DFT results

| formula | symmetry | system | method | remark | result |
|---|---|---|---|---|---|
| (101̄0)-oriented Mo₃Si₂V₃ surface | #155 | 9.7 Å slab | r²SCAN | - | electron work function 4.15 eV |
| Au7Cu2 | P-62m | neutral Au vacancy (11-fold site), 27-atom cell | r²SCAN | doubtful | D(E) averaged from about 0.4 eV below to about 0.4 eV above E_F 0.307 states/eV per atom |
| BaCu2HfSe4 | I222 | (001) surface, 12.7 Å film | r²SCAN | - | surface energy per unit area 0.23 J/m2 |
| lead(II) titanate | #15 | - | LDA | - | calculated max. energy gap near E_F 2.585 eV; calculated occupied-unoccupied gap 2.585 eV |
| BaPd3Ga2 | P6/mmm | - | PBEsol | - | D(E) averaged from about 0.4 eV below to about 0.4 eV above E_F 0.322 states/eV per atom |
| BaIr | #194 | - | PET-OMat-S (machine-learned potential) | - | volume per atom 38.5 Å³ per atom |
| iron disilicide | #64 | beryllium-for-silicon substitution (site 1 of 2), with 6.25% beryllium | PBEsol | doubtful: the moment doesn't fit the electron count, so bands are partly filled on this k-mesh | net μ_spin per cell 1.671 μB; maximum site-projected spin moment 0.357 μB |
| Ba₂CaLaTe₄ | #10 | - | HSE06 | - | volume per atom 37.7 Å³ per atom |
| Sr2N2Cl | C2/c | - | SG4 | - | D(E) averaged from about 0.4 eV below to about 0.4 eV above E_F 0.400 states/eV per atom |
| CaCuO2 | Cmmm | neutral Cu vacancy (4-fold site), 32-atom cell, from the pure elements | r2SCAN+D4 | - | formation energy -0.01 eV |
| Ni₆RuZn | #123 | neutral ruthenium antisite on the zinc site, 32-atom supercell, referenced to the pure elements | PBEsol | doubtful: the cells may be in different spin or electronic states, so their differences needn't come from the stated change | formation energy 1.41 eV |
| (001)-oriented SiSn surface | #199 | 10.7 Å film with H-terminated surfaces | PBEsol | - | electron work function 4.07 eV |
| (110)-oriented Cl₄IRb₅ surface | #139 | 10.1 Å slab | r²SCAN | - | mean distance to the closest neighbouring atom 3.296 Å; extent of the slab's atomic coordinates along the surface normal 7.639 Å; minimum interatomic distance 3.251 Å |
| AgCa₂CuLa₂Pd₂ | #8 | - | r²SCAN | - | bulk elastic modulus 53 GPa |
| Ba₂O₅Ti₂ | #123 | manganese-for-titanium substitution, sublattice concentration 1/8 | PBEsol | - | D(E) averaged from about 0.4 eV below to about 0.4 eV above E_F 0.353 states/eV per atom; near-E_F spin polarization -4.74 %; net μ_spin per cell 2.557 μB; maximum site-projected spin moment 3.739 μB |
| La₂MgNY | #123 | neutral lanthanum vacancy, 30-atom supercell, referenced to the pure elements | AM05 | doubtful: it includes the strain energy of another functional's geometry | formation energy 2.46 eV |